When a Zn atom (bonded to 4 O; 3.27 Å from the defect) at an O vacancy (charge 0; the missing O was bonded to 3 Ga; nearest metals Ga at 1.4 Å, Ga at 2.2 Å, Ga at 2.8 Å, Zn at 3.3 Å and Ga at 3.3 Å) in non-crystalline Ga-Zn oxide of metal composition Ga:Zn = 2:1 is calculated with r²SCAN (remark: such values missed their lab check; a learned potential made the glass), the quadrupole coupling C_Q of ⁶⁷Zn is 25.9 MHz and the field-gradient asymmetry η is 0.19.
We ran r2SCAN with semicore states on a Zn atom (bonded to 4 O at 1.95 to 2.02 Å) in amorphous Ga-Zn oxide (Ga:Zn = 5:1) (defect-free, quenched sample 8) (remark: such values missed their lab check; a learned potential made the glass) and found that its quadrupole coupling C_Q of ⁶⁷Zn is -8.9 MHz.
We ran LAK on r2SCAN geometries on a Zn atom (bonded to 4 O; 3.72 Å from the defect) at an O vacancy (charge 0; the missing O was bonded to 2 In and 2 Zn; nearest metals In at 1.5 Å, Zn at 1.8 Å, Zn at 2.2 Å, Ga at 3.0 Å and In at 3.1 Å) in amorphous indium gallium zinc oxide with an atomic ratio of In:Ga:Zn = 1:1:4 (remark: such values missed their lab check; a learned potential made the glass; the sign means little, as η is near 1) and found that its quadrupole coupling C_Q of ⁶⁷Zn is 17.9 MHz.
We ran HSE06 on r2SCAN geometries on a Zn atom (bonded to 4 O; 3.36 Å from the defect) at an O vacancy holding one H (charge +1; as H on metal; the missing O was bonded to 1 Ga and 2 Zn; nearest metals Ga at 1.7 Å, Zn at 2.0 Å, Zn at 2.1 Å, Ga at 3.0 Å and Zn at 3.4 Å) in non-crystalline Ga-Zn oxide of metal composition Ga:Zn = 1:2 (remark: such values missed their lab check; a learned potential made the glass) and found that its quadrupole coupling C_Q of ⁶⁷Zn is 14.3 MHz.
When a Zn atom (bonded to 4 O; 2.83 Å from the defect) at interstitial H (charge +1; as a hydroxyl; nearest metals Ga at 2.4 Å, Zn at 2.5 Å, Ga at 2.7 Å, Zn at 2.8 Å and In at 2.9 Å) in amorphous indium gallium zinc oxide with an atomic ratio of In:Ga:Zn = 1:1:2 is calculated with r²SCAN (remark: such values missed their lab check; a learned potential made the glass), the quadrupole coupling C_Q of ⁶⁷Zn is 5.4 MHz and the field-gradient asymmetry η is 0.15.
When a Zn atom (bonded to 4 O; 3.67 Å from the defect) at an O vacancy holding two H (charge 0; as two H on metals; the missing O was bonded to 3 In and 1 Zn; nearest metals In at 2.0 Å, In at 2.1 Å, In at 2.4 Å, Zn at 2.7 Å and In at 3.3 Å) in non-crystalline In-Zn oxide of metal composition In:Zn = 2:1 is calculated with r²SCAN (remark: such values missed their lab check; a learned potential made the glass), the quadrupole coupling C_Q of ⁶⁷Zn is 23.6 MHz and the field-gradient asymmetry η is 0.18.
We ran r2SCAN with semicore states on a Zn atom (bonded to 4 O at 1.89 to 2.08 Å) in amorphous indium gallium zinc oxide with an atomic ratio of In:Ga:Zn = 5:1:6 (sample 6, generated by quenching, no defect introduced) (remark: such values missed their lab check; a learned potential made the glass) and found that its quadrupole coupling C_Q of ⁶⁷Zn is 17.6 MHz.
When a Zn atom (bonded to 3 O; to 4 O without the defect; 2.51 Å from the defect) at an O vacancy (charge 0; the missing O was bonded to 1 In, 1 Ga and 2 Zn; nearest metals Ga at 1.7 Å, Zn at 2.0 Å, In at 2.4 Å, Zn at 2.5 Å and Ga at 3.2 Å) in amorphous indium gallium zinc oxide with an atomic ratio of In:Ga:Zn = 3:2:1 is calculated with r²SCAN (remark: such values missed their lab check; a learned potential made the glass), the quadrupole coupling C_Q of ⁶⁷Zn is 52.4 MHz and the field-gradient asymmetry η is 0.22.
When a Zn atom (bonded to 4 O; 3.74 Å from the defect) at an O vacancy with one H 2.3 Å away (charge +1; as H on metal; the missing O was bonded to 1 In, 1 Ga and 1 Zn; the metals nearest to the vacant site are In at 2.1 Å, Zn at 2.4 Å, Ga at 3.3 Å, In at 3.5 Å and Zn at 3.7 Å) in low-density amorphous structure of InGaZnO4 at 5.24 grams per cubic centimetre is calculated with r²SCAN (remark: such values missed their lab check; a learned potential made the glass; includes a lasting rearrangement of the glass; the sign means little, as η is near 1), the quadrupole coupling C_Q of ⁶⁷Zn is 18.0 MHz and the field-gradient asymmetry η is 0.98.
When a Zn atom (bonded to 4 O; 3.91 Å from the defect) at interstitial H (charge +1; as a hydroxyl; nearest metals Zn at 2.3 Å, Zn at 2.4 Å, In at 2.7 Å, Zn at 2.9 Å and Zn at 3.2 Å) in non-crystalline In-Zn oxide of metal composition In:Zn = 1:3 is calculated with r²SCAN (remark: such values missed their lab check; a learned potential made the glass; includes a lasting rearrangement of the glass), the quadrupole coupling C_Q of ⁶⁷Zn is 16.9 MHz and the field-gradient asymmetry η is 0.25.
When a Zn atom (bonded to 4 O at 1.93 to 2.05 Å) in amorphous indium gallium zinc oxide with an atomic ratio of In:Ga:Zn = 1:3:6 (sample 8, generated by quenching, no defect introduced) is calculated with LAK on r2SCAN geometries (remark: such values missed their lab check; a learned potential made the glass), the quadrupole coupling C_Q of ⁶⁷Zn is -18.1 MHz.
When a Zn atom (bonded to 3 O; to 4 O without the defect; 3.60 Å from the defect) at an O vacancy (charge +2; the missing O was bonded to 5 Zn; nearest metals Zn at 2.3 Å, Zn at 2.3 Å, Zn at 2.4 Å, Zn at 2.6 Å and Zn at 2.7 Å) in amorphous Ga-Zn oxide (Ga:Zn = 1:5) is calculated with r²SCAN (remark: such values missed their lab check; a learned potential made the glass; includes a lasting rearrangement of the glass), the quadrupole coupling C_Q of ⁶⁷Zn is 52.1 MHz and the field-gradient asymmetry η is 0.33.